| formula | symmetry | system | experiment | theory | remark | VBM depth below vacuum [eV] |
|---|---|---|---|---|---|---|
| orthorhombic MgVO$_3$ | Cmcm | (010) surface, thickness t = 20.3 Å | - | LDA | - | 4.5 |
| triclinic lithium cadmium borate | P$\bar{1}$ | (110) surface, thickness t = 13.1 Å | - | HSEsol | - | 6.2 |
| trigonal GaAl$_3$As$_2$Sb$_2$ | P3m1 | (11$\bar{2}$0) surface, thickness t = 10.4 Å | - | MS1 | - | 5.1 |
| Ga3BNAs3 | Cm | (010) surface, 9.1 Å film | - | HSE06 | - | 5.3 |
| monoclinic W$_3$Mo$_2$S$_7$Se$_3$ | Cm | 2D sheet, 1-layer slab | - | vdW-DF3-opt2 | doubtful | 5.6 |
| monoclinic SrSnS$_2$ | Cm | (010) surface, thickness t = 8.8 Å | - | optB86b-vdW | - | 3.8 |
| tetragonal YAgSe$_2$ | P$\bar{4}$2$_1$m | (001) surface, thickness t = 8.6 Å | - | HSE06 | - | 6.1 |
| trigonal NaAgCdSe$_2$ | P3m1 | (11$\bar{2}$0) surface, thickness t = 8.7 Å | - | HSE06 | - | 5.6 |
| trigonal YTlGeBr$_6$ | P312 | (11$\bar{2}$0) surface, thickness t = 7.2 Å | - | r2SCAN | - | 7.0 |
| monoclinic FrCdI$_3$ | C2/m | (001) surface, thickness t = 6.1 Å | - | HSE03 | - | 6.6 |
| rhombohedral NaLuO$_2$ | R$\bar{3}$m | (11$\bar{2}$0) surface, thickness t = 9.9 Å | - | r2SCAN | - | 4.3 |
| monoclinic NaAlP$_2$Se$_6$ | C2 | 2D sheet, 1-layer slab | - | rVV10 | - | 6.2 |
| tetragonal KCaAs | P4/nmm | (100) surface, thickness t = 12.7 Å | - | LDA | - | 3.7 |
| LiBaP | P63/mmc | (11-20) surface, 4.5 Å film | - | WC | - | 1.9 |
| rhombohedral MgCdHg$_2$Te$_4$ | R3m | (11$\bar{2}$0) surface, thickness t = 11.5 Å | - | HSE06 | - | 5.6 |
| ZnO | I4/m | (110) surface, 5.8 Å film | ZnO (P63mc): ionisation energy = 7.3 eV (n-type, photoelectric emission) | HSE06 | - | 6.7 |
| monoclinic Ba$_3$MoO$_6$ | C2/m | (010) surface, thickness t = 9.1 Å | - | HISS | doubtful: the cells may differ in a second way, such as a distortion that only some of them made, so their differences needn't come from the stated change | 6.1 |
| CaBe2P2 | P-3m1 | (10-11) surface, 8.7 Å film | - | r2SCAN | - | 4.0 |
| trigonal SrMg$_2$As$_2$ | P$\bar{3}$m1 | (11$\bar{2}$0) surface, thickness t = 4.4 Å | - | HSE06 | - | 4.7 |
| monoclinic W$_2$S$_3$Te | Cm | 2D sheet, 1-layer slab | - | r2SCAN+D3(BJ) | doubtful | 6.0 |
| Ag$_2$CdP$_2$S$_6$ | - | neutral point defect P$_{\mathrm{Ag}}$ in a sheet, 33-atom host supercell | - | LDA | doubtful | 5.4 |
| monoclinic HgSbTeI | Cm | (010) surface, thickness t = 4.2 Å | - | PBEsol | - | 5.0 |
| Li4SrAs2 | R-3m | (11-20) surface, 4.4 Å film | - | SCAN | - | 3.1 |
| monoclinic B$_5$P$_2$AsSb$_2$ | C2 | (100) surface, thickness t = 11.5 Å | - | HISS | - | 5.3 |
| orthorhombic lanthanum yttrium oxide | Pnma | (001) surface, thickness t = 11.7 Å | - | r2SCAN | - | 5.0 |
| BaTiS4 | C2/c | (110) surface, 12.7 Å film | - | PBEsol | - | 4.8 |
| double perovskite strontium cobalt tungstate | I4/m | (100) surface, thickness t = 11.0 Å | - | HISS | not the ground state; doubtful: this k-mesh is coarse for a metal | 6.3 |
| La2PbI2 | R-3m | sheet, 2 layers | - | HSEsol | - | 4.6 |
| SrTcO$_3$ | - | slab model of the (110) surface, thickness: approx. 10 Å, indexing: ordered cell, substitution: S for outermost O | - | HSEsol | - | 5.0 |
| Fr2ScAgCl6 | Fm-3m | (110) surface, 14.7 Å film | - | HISS+SOC | - | 8.2 |
| monoclinic lanthanum dititanate | C2/m | (110) surface, thickness t = 11.6 Å | - | vdW-DF-cx | - | 5.8 |
| monoclinic Hf$_2$S$_3$Te | C2/m | 2D sheet, 1-layer slab | - | r2SCAN | doubtful | 5.2 |